Task: estimate the rev-vdW-DF2 result for Ni(tmeda)(C2H4)Cl adsorbed on Al-terminated NiAl(100) (tmeda: tetramethylethylenediamine) (remark: a bond is so stretched that an adsorbate may be little more than its pieces; some starts fell apart, so it may be short-lived).
Answer: shortest bond from adsorbate Ni to surface Al 2.46 Å, shortest bond from adsorbate C to surface Al 2.00 Å, shortest bond from adsorbate Cl to surface Al 2.46 Å, Ni-C bond length within the adsorbate 1.94 Å, C-C bond length within the adsorbate 1.52 Å and longest C-N bond length within the adsorbate 1.48 Å